Calculated properties

crystal; symmetry; system; theory; remark; result
PdIn; Pm-3m; -1% biaxial strain in the (111) plane; r²SCAN; -; "density of states within about 0.2 eV of the Fermi energy 0.306 states/eV per atom; ⟨vF⟩ 11.29 10⁵ m/s; strain energy per atom 1.997 meV atom⁻¹; average in-plane stress (tensile positive) -2.196 GPa"
orthorhombic F₂H₄KNa₅; Cmmm; -; vdW-DF-cx; -; V/N 15.5 Å³/atom
orthorhombic CuMoNi₂; Pmm2; -; GGA-PBEsol; without LO-TO splitting; maximum zone-center phonon frequency (no LO-TO splitting) 270 cm⁻¹
K2SiCl6; Fm-3m; -; WC; -; formation energy per atom -1.72 eV atom⁻¹
tetragonal Cu₂Ti; P4/nmm; -; LDA; -; V/N 12.6 Å³/atom
KAlSe2; C2; -; r²SCAN; -; V/N 34.3 Å³/atom
B5N3P2; Imm2; -; mBEEF; -; "hole conductivity effective mass (directional harmonic mean) 0.363 m_0; optical transition energy (median) 8.149 eV"
tetragonal AgInTiZr; P4mm; on the lattice of ZrTiCuIn; GGA-PBEsol; -; electron-phonon resistivity at 300 K 19.4 μΩ cm
orthorhombic Cl₂LiTl; Cmcm; on the lattice of LiTlBr2; HSE; -; computed bandgap 4.38 eV
tetragonal V₂ZnZr₃; P4/mmm; -; r²SCAN; "not the ground state; doubtful"; density of states within about 0.2 eV of the Fermi energy 1.494 states/eV per atom
monoclinic Cd₆SSe₂Te₃; Pm; -; HSE; -; computed minimum direct band gap 1.287 eV
rhombohedral N₂SrTa; R3̄m; on the lattice of CaTaN2; r²SCAN; -; "ρph(300 K) in the ab plane 26.26 μΩ cm; e-ph resistivity at 300 K (I ∥ c) 33.47 μΩ cm; EPC constant λ 0.745; mean free path of electrons at 300 K 4.241 nm"
trigonal Al₃As₂Sb; P3m1; -; HSE; doubtful: it includes the strain energy of another functional's geometry; formation energy per atom -0.48 eV atom⁻¹
Sc3AgIn2; P4/mmm; -; GGA-PBEsol; -; lowest ω_opt(Γ) (< 0 if imaginary) 77.67 cm⁻¹
hexagonal zinc telluride; P6₄22; +2.25% uniaxial strain along [0001], other dimensions held; HSE; -; lowest ω_opt(Γ) (< 0 if imaginary) 50.37 cm⁻¹
MgZn2Ge3As6; C2; -; MS1; doubtful: it includes the strain energy of another functional's geometry; formation energy per atom -0.17 eV atom⁻¹
ZrCd2; Fddd; -; OFR2; -; computed bandgap 0.00 eV
cubic NiRhZnZr; F4̄3m; -; GGA-PBEsol; -; lowest ω_opt(Γ) (< 0 if imaginary) 146.9 cm⁻¹
monoclinic AlBGaInSb₄; Pm; -; r²SCAN; -; "volumetric mass density 5.321 g cm⁻³; average nearest-neighbor distance ⟨dNN⟩ 2.509 angstrom; lattice parameter a 7.404 angstrom; lattice constant b 4.248 angstrom; unit cell dimension c 7.482 angstrom; β (conventional cell) 109.9 deg"
tetragonal CrRh; P4/mmm; -; LDA; -; "density of states within about 0.2 eV of the Fermi energy 0.891 states/eV per atom; ⟨vF⟩ 4.357 10⁵ m/s"
tetragonal AuCu₃Hg₄; P4/mmm; -; WC; doubtful: it includes the strain energy of another functional's geometry; formation energy per atom -0.13 eV atom⁻¹
Ga4Al3As3Sb4; R3m; -; SOGGA11; -; lowest ω_opt(Γ) (< 0 if imaginary) -60.93 cm⁻¹
trigonal AlHfN₄W₂; P3m1; on the lattice of NbW2AlN4; r²SCAN; -; density of states within about 0.2 eV of the Fermi energy 0.541 states/eV per atom
trigonal CaI₆RhTl; P312; -; r2SCAN+D3(BJ)-ATM+SOC; -; formation energy per atom -1.08 eV atom⁻¹
monoclinic BiO₃Sc; Cc; +3% biaxial strain in the (001) plane; HSE; -; computed bandgap 4.10 eV
monoclinic Al₄O₈Ti; C2/m; -; LDA; doubtful; electron effective mass 1.86 m_0
tetragonal Hf₂InNb₂; I4/mmm; -; PET-OMat-S (machine-learned potential); without LO-TO splitting; maximum zone-center phonon frequency (no LO-TO splitting) 223 cm⁻¹
tetragonal HgMgTe₂; I4̄2d; at 3 GPa; HSE; -; V/N 32.3 Å³/atom
trigonal Ba₂H₃I; P3̄m1; -; r²SCAN; -; static dielectric constant κ 10.7
hexagonal STeTi; P6̄m2; at 4.5 GPa; HSE06+D3(BJ); -; net magnetization 0.06 μB per atom
Zn2GeSiAs4; I-42m; -; GGA-PBEsol; -; "shear modulus (VRH average) 39.56 GPa; aggregate Young's modulus Y (VRH) 100.2 GPa; elastic constant C11 106.5 GPa; elastic constant C12 52.56 GPa; elastic constant C13 53.27 GPa; elastic constant C33 111.1 GPa"
rhombohedral F₆HgSn; R3̄; -; HSE; -; V/N 17.3 Å³/atom